{"formula": "alpha-GaN", "case": "Sc-on-Ga substitution paired with a N self-interstitial, charge 0, spin 1/2, about C1 symmetry, nucleus: Ga with 4 N at 1.91 to 1.95 Å, 2.54 Å from the atom with the most spin", "xc": "DD-PBE0 on HSE06 geometries", "nuclear quadrupole coupling constant (NQCC) of gallium-69 [MHz]": 31.1, "site spin magnetisation (Voronoi-cell integration) [electrons]": 0.030}